At the GGA-PBEsol level, rubidium hexachlorozirconate (#87) shows a K_0 of 10 GPa. At the HSEsol level, a sheet of InGaS2Se (Cmc21) (1 layer) shows an electron affinity (EA) of 4.34 eV. According to HSE12s, a (001) film of NbGe (about 10 Å thick, with Mn for the outermost Nb) has a net spin moment of 0.48 μ_B/atom. In the lab, LaVO3 (Pnma) shows a = 5.554, c = 7.85 Å (Guinier X-ray diffraction, on the paper's own axes). According to GGA-PBEsol, lanthanum vanadite (#62) (remark: not the ground state) has a cell length a of 5.496 Å, a b-axis lattice constant of 7.771 Å, a lattice constant c of 5.489 Å, a calculated density of 6.739 g/cc, a mean NN distance of 2.063 Å and a min. internuclear distance of 1.979 Å. According to BEEF-vdW, the (010) facet of Al5P2As2Sb (#8) (8.0 Å film) has a theoretical E_gap of 1.26 eV. According to rVV10, CdMn2Br6 (#162) (remark: without LO-TO splitting) has a highest-frequency Γ mode without LO–TO splitting of 186 cm⁻¹. At the vdW-DF-cx level, the (001) facet of Zr2CoGe (#11) (20.6 Å film) shows an electron work function of 2.57 eV. At the LDA level, Hf3C2N (#164) (remark: doubtful: it includes the strain energy of another functional's geometry) shows a formation energy per atom of -1.46 eV per atom. At the r²SCAN level, the (101) surface of FeRh5Ga4 (P4/mmm) (11.7 Å film) shows a mean NN distance of 2.523 Å, a slab thickness between the outermost nuclei of 10.93 Å and a min. internuclear distance of 2.441 Å. At the r²SCAN level, the (11-20) facet of KAgF6 (#166) (3.8 Å film) shows an electron affinity (EA) of 8.03 eV. At the GGA-PBEsol level, the (11-20) facet of AgCuF6 (#148) (5.2 Å film) (remark: doubtful) shows a max. atomic spin moment m_s of 0.000 μB. According to HSE, Se substituting for Cl in Ag2ZnCl4 (I-4) (12.5% Se) (remark: doubtful: the cells may differ in a second way, such as a distortion that only some of them made, so their differences needn't come from the stated change) has a theoretical largest spacing between adjacent energy levels near the Fermi level of 1.630 eV, a theoretical energy gap between occupied and unoccupied states of 1.384 eV and a max. atomic spin moment m_s of 0.530 μB.